Simulation summary

## delta-AuSn, +1% [112̄0] uniaxial strain
DFT-PBEsol results
remark: doubtful: the k-mesh, or the interpolation on it, may be too coarse
lowest zone-center optical phonon frequency (negative if imaginary): 52.98 cm-1
e-ph coupling constant: 0.487
electronic mean free path ℓ at room temperature: 10.53 nm

## PdP₂O₆ (space group Pmna, No. 53), +3% [100] uniaxial strain
DFT-PBEsol results
lowest zone-center optical phonon frequency (negative if imaginary): 51.09 cm-1

## HfSnS2 (space group R-3m)
DFT-r2SCAN results
lowest zone-center optical phonon frequency (negative if imaginary): 33.21 cm-1

## skippenite (Bi2Se2Te) (space group R-3m), -0.75% biaxial strain in the (0001) plane
HSE06+D3(BJ) results
lowest zone-center optical phonon frequency (negative if imaginary): 46.59 cm-1